At the HISS level, an H interstitial near the Al$_2$O$_3$/GaN(0001) interface (Ga-polar (0001) GaN/Al$_2$O$_3$ interface #1, site 2.5 Å into GaN, 1-fold coordinated to N at q = +1, 2-fold to Ga at q = -1) (remark: one site in one model; a metastable level in HSE06; the same calculation in HSE06 missed its lab check) shows a transition level above valence band of GaN (0/-1) of 2.19 eV.
According to r2SCAN with HSE06 band edges, a cobalt substitutional on zinc (CoZn) in wurtzite zinc monoxide (at the chemical-potential limit giving the lowest formation energy, Δμ(Co) = 0 eV, Δμ(Zn) = -0.85 eV (elemental references)) (remark: a lower state may be missing; an unsure finite-size correction; not checked against measurements) has a formation energy with Fermi level at valence band top (charge +3) of -0.28 eV.
According to hybrid DFT (HSE06), wurtzite Al$_{0.75}$Sc$_{0.25}$N with 2.08% La on the cation sublattice (zero stress, one Al$_{35}$Sc$_{12}$LaN$_{48}$ special quasirandom structure (SQS)) (remark: this method missed its lab check) has a calculated band gap (counting any defect levels) of 4.54 eV.
At the DFT (r2SCAN) level, a Zn atom (bonded to 5 O; 3.64 Å from the defect) at an O vacancy holding one H (charge +1; as H on metal; the missing O was bonded to 2 In and 1 Zn; nearest metals In at 2.1 Å, In at 2.1 Å, Zn at 2.7 Å, Zn at 3.6 Å and Zn at 3.6 Å) in amorphous InGaZnO$_4$ with a low mass density of 5.53 g cm⁻³ (remark: not checked against measurements; a learned potential made the glass; without the cell's charged background, about 0.2 eV higher per unit of positive charge; with the core hole its sign may differ) shows an initial-state Zn 1s binding-energy shift (relative to its element's mean in the defect-free film) of 0.17 eV and an initial-state Zn 1s binding-energy shift (relative to the same atom without the defect) of 0.16 eV.
At the HISS level, an O dangling bond (backed by one Si) with added CH3 near the interface of SiO2 on Si(001) (4.0 Å from interface 1 on the amorphous SiO$_2$ side) (remark: one site in one model; the site was built around H, so may be tight; a lower structure may be missing; not checked against measurements) shows a passivation reaction energy (negative if exothermic) exchanging atoms with graphite and H2 molecules (Fermi level at mid-gap of Si) of -1.71 eV and a passivation reaction energy (negative if exothermic) from CH4, releasing 1/2 H2 (Fermi level at mid-gap of Si) of -0.25 eV.
At the a mean-field microkinetic model on rev-vdW-DF2 (worse than guessing on published processes) level, thermal atomic layer deposition of Mo on Mo(110) from MoCl$_4$ and SiH$_4$, with MoCl$_4$ dosed first (doses: 10 Pa for 2 s then 100 Pa for 10 s, with 5 s purges) (remark: this model missed its lab check; some by-products' volatility is assumed; self-limited growth) shows a net Mo growth per cycle (400 °C) of 8.6 atoms/nm².
According to DFT (r2SCAN), an In atom (with a share of the trapped electrons; neighbours O at 2.06, 2.23, 2.24 and 2.26 Å; nearest metal Zn at 2.73 Å; 4.39 Å from the defect) at interstitial H (charge -1; as a hydroxyl; nearest metals Zn at 2.4 Å, Zn at 2.5 Å, In at 2.5 Å, In at 2.6 Å and In at 2.7 Å) in amorphous In-Zn oxide (In:Zn = 1:1) (remark: a learned potential made the glass; it may ionize in a larger cell; metals trap two of the electrons, and in HSE06 such forms are almost never as stable as charge +1; includes a lasting rearrangement of the glass) has a gain of s electrons in the atom's sphere (relative to the same atom without the defect) of 0.10.
At the r2SCAN+rVV10 level, a wurtzite-phase GaN (0001) layer between two grounded C-terminated TaC (111) contacts (8 cation layers thick, rock-salt TaC strained to match the film, single domain) (remark: not checked against measurements) shows a lower principal strain of the electrode to fit the film (positive if tensile) of 1.0 % and a higher principal strain of the electrode to fit the film (positive if tensile) of 1.0 %.
At the RPBE + harmonic transition-state theory on rescaled r2SCAN geometries and vibrations level, H migration by the interstitial mechanism in Au [Fm-3m] (no tunneling, under 1 bar of H2, as if the solution stayed dilute and no compound formed) (remark: the same calculation in r2SCAN missed its lab check on activation energies) shows a log10 of the permeability in atoms/(m s) (100 °C) of 4.4, a log10 of the permeability in atoms/(m s) (400 °C) of 11.1 and a log10 of the permeability in atoms/(m s) (800 °C) of 14.3.
According to LC-ωPBE-D3(BJ)/SMD//B3LYP-D4, the conversion of SiH$_2$F(SiH$_3$) and H$_2$O to SiH$_2$F(OH) and SiH$_4$ in an aqueous medium (pure water as a continuum only, non-dissociated solutes at 1 mol/L) (remark: checked against only a few measurements) has a Gibbs energy of reaction at 25 °C of -107.1 kJ/mol.
At the r2SCAN on r2SCAN+rVV10 geometries level, a surface Ru atom (bonded to 9 Ru, and to 2 C and Mo of the adsorbate; 0.2 Å above the adsorbate-free surface's top heavy atom; one of 2 alike) beside reacted Mo(C6H6)2 (split into C12H10Mo (on Ru) and 2 × H (on Ru)) on clean Ru(0001) (θ = 0.99 nm⁻²) (remark: other products may be lower) shows a Bader charge of Ru (ground state) of 0.04 e, a Bader charge of Ru (with the core hole, counting its charge) of -0.23 e and a range of the initial-state Ru 3d5/2 shifts over the like atoms (highest less lowest) of 0.12 eV.
At the ωB97M-V//ωB97X-D3(BJ) level, the dissociation of CHF$_2$⁻ into CF$_2$⁻ and H in the gas phase (remark: not checked against measurements) shows a dissociation energy at 0 K of 3.22 eV.